DFT results

1. CaCd3Br8 (space group R-3m): r2SCAN+rVV10 area-normalized exfoliation energy 11.7 meV/Å^2, exfoliation energy per atom 55 meV atom⁻¹, IE (monolayer) 7.71 eV, monolayer electron affinity 3.68 eV
2. Cr2USe6 (space group C2/m): r2SCAN+rVV10 area-normalized exfoliation energy 20.6 meV/Å^2, exfoliation energy per atom 82 meV atom⁻¹, monolayer DOS at EF 0.17 per eV per atom, Φ_monolayer 6.03 eV
3. MnF4 (space group P2_1/c): r2SCAN+U+rVV10 area-normalized exfoliation energy 15.7 meV/Å^2, exfoliation energy per atom 35 meV atom⁻¹, IE (monolayer) 10.56 eV, monolayer electron affinity 7.65 eV
4. Gd2SnI2 (space group P-3m1): r2SCAN+rVV10 area-normalized exfoliation energy 12.9 meV/Å^2, exfoliation energy per atom 43 meV atom⁻¹, exfoliation energy from a more stable stacking 13.3 meV/Å^2
5. VS2 (space group R3m): r2SCAN+rVV10 area-normalized exfoliation energy 21.7 meV/Å^2, exfoliation energy per atom 63 meV atom⁻¹, IE (monolayer) 6.30 eV, monolayer electron affinity 5.82 eV
6. NbVCTe2 (space group P3m1): r2SCAN+rVV10 area-normalized exfoliation energy 26.4 meV/Å^2, exfoliation energy per atom 51 meV atom⁻¹, monolayer DOS at EF 0.24 per eV per atom, single-layer band overlap 0.32 eV, vacuum level difference between the two sides of the monolayer 0.10 eV
7. InCl (space group Cmcm): r2SCAN+rVV10 area-normalized exfoliation energy 20.6 meV/Å^2, exfoliation energy per atom 96 meV atom⁻¹, IE (monolayer) 5.63 eV, monolayer electron affinity 2.39 eV, layer height h from lowest to highest nucleus 3.57 Å
8. SnOF2 (space group Pca21): r2SCAN+rVV10 area-normalized exfoliation energy 18.7 meV/Å^2, exfoliation energy per atom 31 meV atom⁻¹, exfoliation energy from a more stable stacking 19.3 meV/Å^2, IE (monolayer) 10.59 eV
9. V(SH)S (space group P2_1/m): r2SCAN+rVV10 area-normalized exfoliation energy 21.2 meV/Å^2, exfoliation energy per atom 56 meV atom⁻¹, exfoliation energy from a more stable stacking 22.7 meV/Å^2, IE (monolayer) 4.65 eV
10. GdHCl2 (space group P6_3/mmc): r2SCAN+rVV10 area-normalized exfoliation energy 12.9 meV/Å^2, exfoliation energy per atom 40 meV atom⁻¹, IE (monolayer) 7.69 eV, monolayer electron affinity 3.75 eV
11. ErHCl (space group R-3m): r2SCAN+rVV10 (remark: 4f levels left out) area-normalized exfoliation energy 14.8 meV/Å^2, exfoliation energy per atom 29 meV atom⁻¹, monolayer DOS at EF 0.16 per eV per atom, single-layer band overlap 0.56 eV, Φ_monolayer 3.22 eV
12. MgZnF4 (space group C2/m): r2SCAN+rVV10 area-normalized exfoliation energy 14.0 meV/Å^2, exfoliation energy per atom 38 meV atom⁻¹, exfoliation energy from a more stable stacking 18.7 meV/Å^2, IE (monolayer) 9.33 eV
13. InGaBi2 (space group C2/m): r2SCAN+rVV10 area-normalized exfoliation energy 45.2 meV/Å^2, exfoliation energy per atom 105 meV atom⁻¹, monolayer DOS at EF 0.31 per eV per atom, Φ_monolayer 4.34 eV, layer height h from lowest to highest nucleus 9.81 Å
14. MgIn2Se2S2 (space group R-3m): r2SCAN+rVV10 area-normalized exfoliation energy 15.6 meV/Å^2, exfoliation energy per atom 31 meV atom⁻¹, IE (monolayer) 6.01 eV, monolayer electron affinity 4.03 eV
15. Ba2RuIrSi2 (space group P-4m2): r2SCAN+rVV10 area-normalized exfoliation energy 34.5 meV/Å^2, exfoliation energy per atom 101 meV atom⁻¹, monolayer DOS at EF 0.69 per eV per atom, Φ_monolayer 2.44 eV, monolayer total magnetic moment 0.46 μB per formula unit
16. ZnMoF6 (space group C2/m): r2SCAN+U+rVV10 area-normalized exfoliation energy 19.6 meV/Å^2, exfoliation energy per atom 61 meV atom⁻¹, IE (monolayer) 7.73 eV, monolayer electron affinity 5.86 eV, monolayer total magnetic moment 2 μB per formula unit
17. Lu(NO3)(OH)2 (space group P2_1): r2SCAN+rVV10 area-normalized exfoliation energy 46.6 meV/Å^2, exfoliation energy per atom 56 meV atom⁻¹, IE (monolayer) 8.62 eV, monolayer electron affinity 4.24 eV
18. Nb7Se12 (space group C2/m): r2SCAN+rVV10 area-normalized exfoliation energy 25.9 meV/Å^2, exfoliation energy per atom 43 meV atom⁻¹, exfoliation energy from a more stable stacking 27.7 meV/Å^2, monolayer DOS at EF 0.50 per eV per atom, Φ_monolayer 5.77 eV
19. WS2 (space group R3m): r2SCAN+rVV10 area-normalized exfoliation energy 22.1 meV/Å^2, exfoliation energy per atom 64 meV atom⁻¹, IE (monolayer) 5.96 eV, monolayer electron affinity 4.00 eV
20. Ca2N (space group R-3m): r2SCAN+rVV10 area-normalized exfoliation energy 77.0 meV/Å^2, exfoliation energy per atom 285 meV atom⁻¹, monolayer DOS at EF 0.49 per eV per atom, Φ_monolayer 3.77 eV, layer height h from lowest to highest nucleus 2.50 Å
21. BiSe2 (space group C2/m): r2SCAN+rVV10 area-normalized exfoliation energy 21.2 meV/Å^2, exfoliation energy per atom 120 meV atom⁻¹, exfoliation energy E_exf with the layer frozen at its bulk geometry 25.4 meV/Å^2
22. NaOH·H2O (space group Pbca): r2SCAN+rVV10 area-normalized exfoliation energy 22.3 meV/Å^2, exfoliation energy per atom 34 meV atom⁻¹, IE (monolayer) 5.97 eV, monolayer electron affinity 0.98 eV
23. MnGe2Br6 (space group C2/m): r2SCAN+U+rVV10 area-normalized exfoliation energy 12.4 meV/Å^2, exfoliation energy per atom 56 meV atom⁻¹, IE (monolayer) 6.56 eV, monolayer electron affinity 3.64 eV
24. CaSbSe2F (space group P4/nmm): r2SCAN+rVV10 area-normalized exfoliation energy 28.9 meV/Å^2, exfoliation energy per atom 46 meV atom⁻¹, Φ_monolayer 4.61 eV, layer height h from lowest to highest nucleus 11.02 Å, lattice strain on going from bulk to free-standing monolayer -0.2 %